MACE-MPA-0 (machine-learned potential) run on Ru3Si3WZr2 (Amm2, no. 38), +3% biaxial strain in the (001) plane, other dimensions held finished: energy relative to the unstrained cell = 35.11 meV/atom, mean in-plane stress, positive in tension = 11.15 GPa
PET-OMat-S (machine-learned potential) run on Os4FeGa5 (P4/mmm), -1.6% biaxial strain in the (110) plane finished: energy relative to the unstrained cell = 8.025 meV/atom, mean in-plane stress, positive in tension = -6.057 GPa